First-principles data

crystal	system	functional	remark	Q_Bader of W (ground state) [e]	Bader charge on W in the core-hole state, including the charge of the hole [e]
W(110) (clean surface)	surface W atom (bonded to H and 10 W, and to C of the adsorbate; level with the adsorbate-free surface's top heavy atom; one of 3 alike) beside reacted GaMe3 (split into CH3Ga (on W) and 2 × CH3 (on W)), adsorbate coverage of 0.88 per nm²	r2SCAN on r2SCAN+rVV10 geometries	other products may be lower	0.12	-0.45